Calculated properties

[r2SCAN+rVV10] orthorhombic TiSnF8 (Pmn21): E_f = -3.12 eV per atom
[DFT (r2SCAN)] ScZrAs2 (R-3m): E_f = -1.45 eV per atom
[hybrid DFT (HSE06)] rhombohedral Rb2Pb(TeO3)2 (R-3m): calculated band gap = 3.78 eV
[DFT (r2SCAN)] tetragonal Na3AgCdOF4 (P4mm): E_f = -2.23 eV per atom
[DFT (r2SCAN)] rhombohedral Ba2Ca3Fe2H13 (R3m): E_f = -0.51 eV per atom
[r2SCANh] orthorhombic GaTeI (Pnnm): calculated band gap = 2.40 eV
[DFT (PBE)] tetragonal NH4Cl (ammonium chloride) (P4/nmm): energy above the convex hull of competing phases = -222 meV per atom
[r2SCANh] orthorhombic Bi3CuO4Br2 (Amm2): net spin moment = 0.00 Bohr magnetons per atom
[DFT (r2SCAN)] hexagonal Zr2Be2S (P-6m2): net spin moment = 0.00 Bohr magnetons per atom
[hybrid DFT (HSE06)] tetragonal RbCdBr3 (rubidium cadmium bromide) (P4/mbm): calculated band gap = 2.51 eV
[DFT (r2SCAN)] monoclinic S2N2 (disulfur dinitride) (P21/c): net spin moment = 0.00 Bohr magnetons per atom
[r2SCAN+U] tetragonal CrTiO4 (I41md): volumetric mass density = 4.55 g/cm³, energy above the convex hull of competing phases = 52 meV per atom, DOS at the Fermi level = 0.04 per eV per atom